{"compound": "Ga2TeSe", "space_group": "P63mc, No. 186", "method": "PET-OMat-S+D3(BJ) (machine-learned potential)", "B0 [GPa]": 28}
{"compound": "Nb2MnSi6", "space_group": "C222", "method": "MACE-MPA-0 (machine-learned potential)", "B0 [GPa]": 185}
{"compound": "Cd3ZnS4", "space_group": "P-43m, No. 215", "method": "Stillinger-Weber (force field)", "B0 [GPa]": 65}
{"compound": "FeBiLaScO6", "space_group": "R3, No. 146", "method": "CHGNet 0.3.0 (machine-learned potential)", "remark": "not the ground state", "B0 [GPa]": 99}
{"compound": "ZnCdO2", "space_group": "P3m1, No. 156", "method": "MACE-MPA-0 (machine-learned potential)", "B0 [GPa]": 106}
{"compound": "SiC7", "space_group": "P-43m", "method": "Tersoff (force field)", "B0 [GPa]": 351}
{"compound": "AlGaN2", "space_group": "Cm", "method": "DFT-PBE", "B0 [GPa]": 183}
{"compound": "In2PAs", "space_group": "P3m1, No. 156", "method": "r²SCAN+rVV10", "B0 [GPa]": 65}
{"compound": "GaIn5PSb4As", "space_group": "Cm, No. 8", "method": "SevenNet-l3i5 (machine-learned potential)", "B0 [GPa]": 42}
{"compound": "A15 Ta3Sb", "method": "DFT (r2SCAN)", "B0 [GPa]": 200}
{"compound": "SnCuAg2", "space_group": "Pmm2, No. 25", "method": "DFT-PBE", "B0 [GPa]": 86}
{"compound": "rock-salt yttrium bismuthide", "space_group": "Fm-3m, No. 225", "method": "DFT (r2SCAN)", "B0 [GPa]": 59}